Simulation summary

Q: What does PBE+D3(BJ) give for Cd2SeTe (R3m) (+2% (0001) biaxial strain)?
A: The E(ε) − E(0) is 5.580 meV per atom and the average in-plane stress (tensile positive) is 1.373 GPa.

Task: estimate the MACE-MPA-0 (machine-learned potential) result for YScGa4N6 (Cm) (+1.2% biaxial strain in the (001) plane).
Answer: E(ε) − E(0) 2.750 meV per atom and average in-plane stress (tensile positive) 2.773 GPa

Task: estimate the PET-MAD-S 1.6 (machine-learned potential) result for SnSi6C7 (R3m) (under uniaxial strain of -1.5% in the [11-20] direction).
Answer: E(ε) − E(0) 3.156 meV per atom and σ (uniaxial, tension positive) -6.045 GPa

Q: What does PET-OMat-S (machine-learned potential) give for Zr2Al (I4/mcm) (+1.6% (001) biaxial strain)?
A: The E(ε) − E(0) is 3.776 meV per atom and the average in-plane stress (tensile positive) is 1.765 GPa.

Task: estimate the SevenNet-l3i5 (machine-learned potential) result for ZrTiO4 (P21/m) (+1.5% (100) biaxial strain).
Answer: E(ε) − E(0) 4.185 meV per atom and average in-plane stress (tensile positive) 3.818 GPa

Task: estimate the GFN1-xTB (tight binding) result for 2H-GaP (under uniaxial strain of +0.5% in the [11-20] direction).
Answer: E(ε) − E(0) 0.178 meV per atom and σ (uniaxial, tension positive) 0.510 GPa

Q: What does GGA-PBEsol give for Ag5Cl3I2 (Immm) (+2% (001) biaxial strain)?
A: The E(ε) − E(0) is 2.914 meV per atom and the average in-plane stress (tensile positive) is 1.042 GPa.

Q: What does GGA-PBE give for In5PAs4 (I-4) (under uniaxial strain of -1% in the [100] direction)?
A: The E(ε) − E(0) is 0.448 meV per atom and the σ (uniaxial, tension positive) is -0.500 GPa.

Task: estimate the SevenNet-0 (machine-learned potential) result for MoFeCo2P2 (P-62m) (under uniaxial strain of +1% in the [0001] direction).
Answer: E(ε) − E(0) 0.433 meV per atom and σ (uniaxial, tension positive) 1.198 GPa

Task: estimate the MACE-MPA-0 (machine-learned potential) result for TiSiO4 (C2) (+4.5% uniaxial strain along [001], other dimensions held).
Answer: E(ε) − E(0) 10.60 meV per atom and σ (uniaxial, tension positive) 4.124 GPa

Task: estimate the MACE-MPA-0 (machine-learned potential) result for SiGe (I-4m2) (+1% uniaxial strain along [110]).
Answer: E(ε) − E(0) 0.572 meV per atom and σ (uniaxial, tension positive) 0.857 GPa

Q: What does MACE-MPA-0+D3(BJ) (machine-learned potential) give for HfPtSe4 (P2/m) (-1.6% (100) biaxial strain)?
A: The E(ε) − E(0) is 3.279 meV per atom and the average in-plane stress (tensile positive) is -1.430 GPa.

Task: estimate the CHGNet 0.3.0 (machine-learned potential) result for YScAl2O6 (P-3m1) (+1.2% (10-10) biaxial strain).
Answer: E(ε) − E(0) 2.244 meV per atom and average in-plane stress (tensile positive) 2.662 GPa

Task: estimate the PET-OMat-S (machine-learned potential) result for a freestanding sheet of In2Ga2SSe3 (under an in-plane biaxial strain of +1.5%).
Answer: E(ε) − E(0) 3.257 meV per atom and avg. in-plane σ_2D (tension > 0) 1.022 N/m

Task: estimate the DFT-LDA result for h-BN (P63/mmc) (+2% uniaxial strain along [11-20]).
Answer: E(ε) − E(0) 9.146 meV per atom and σ (uniaxial, tension positive) 17.00 GPa

Task: estimate the CHGNet 0.3.0 (machine-learned potential) result for Ni3IrGe2Si2 (I4mm) (under uniaxial strain of -2% in the [110] direction).
Answer: E(ε) − E(0) -0.198 meV per atom and σ (uniaxial, tension positive) 0.228 GPa

Q: What does r2SCAN meta-GGA give for cubic BaTiO3 (Pm-3m) (+1.5% uniaxial strain along [111])?
A: The E(ε) − E(0) is 2.664 meV per atom and the σ (uniaxial, tension positive) is 4.701 GPa.

Task: estimate the GGA-PBEsol result for Sn3Ge3Si6N16 (P1) (-2.25% (010) biaxial strain, out-of-plane dimension fixed).
Answer: E(ε) − E(0) 19.18 meV per atom and average in-plane stress (tensile positive) -10.73 GPa

Q: What does GGA-PBE give for W2MoO9 (Cmmm) (+3.38% shear deformation between [010] and [100])?
A: The E(ε) − E(0) is 7.486 meV per atom and the σ_shear is 4.617 GPa.

Q: What does PET-OMat-S (machine-learned potential) give for MgLu2S4 (Fd-3m) (+2.4% (001) biaxial strain)?
A: The E(ε) − E(0) is 6.266 meV per atom and the average in-plane stress (tensile positive) is 1.766 GPa.

Q: What does GGA-PBEsol give for CdMg3Sn2O8 (Imm2) (+2.25% shear deformation between [010] and [100])?
A: The E(ε) − E(0) is 0.728 meV per atom and the σ_shear is 0.843 GPa.

Task: estimate the Tersoff (force field) result for high quartz (SiO2) (+1% [11-20] uniaxial strain, lateral dimensions fixed).
Answer: E(ε) − E(0) 0.679 meV per atom and σ (uniaxial, tension positive) 1.526 GPa

Task: estimate the EAM (force field) result for Ti3MoAl8 (Amm2) (under uniaxial strain of -0.75% in the [100] direction).
Answer: E(ε) − E(0) 0.091 meV per atom and σ (uniaxial, tension positive) -0.243 GPa

Task: estimate the DFT-LDA result for GeBi2Sb2Se7 (P3m1) (-1% (0001) biaxial strain).
Answer: E(ε) − E(0) 1.682 meV per atom and average in-plane stress (tensile positive) -1.059 GPa